## dried amorphous SiO2, with strained, exposed Si and 1.4 free OH per nm², surface Si atom (bonded to 3 O, and to O of the adsorbate; 1.3 Å below the adsorbate-free surface's top heavy atom) beside reacted MoOCl4 (inserted into a surface Si-O bond), coverage 0.69 per nm²
HSE06 ΔSCF on r²SCAN+rVV10 geometries results
remark: its lab check passed, but had no case like this; one small patch, and a learned potential made the glass; the surface is metastable, as it has a lower form; other products may be lower
Si 2p3/2 core ionization energy (relative to the vacuum level of the surface with no adsorbate, calibrated using one experimental peak): 109.17 eV
Si 2p3/2 relative binding energy (substrate line set to zero): 0.32 eV

## Si(100)(2×1) with 0.5 ML NH₂ and 0.5 ML H paired on each dimer, with NH₂ confined to one side of the row, surface Si atom (bonded to N and 2 Si, and to O of the adsorbate; 1.8 Å below the adsorbate-free surface's top heavy atom) beside reacted MoO2Cl2 (split into Cl2MoO (on N) and O (on Si)), adsorbed at an areal density of 0.85/nm²
HSE06 ΔSCF on r²SCAN+rVV10 geometries results
remark: its lab check passed, but had no case like this; other products may be lower
Si 2p3/2 core ionization energy (relative to the vacuum level of the surface with no adsorbate, calibrated using one experimental peak): 104.92 eV
Si 2p3/2 relative binding energy (substrate line set to zero): 1.56 eV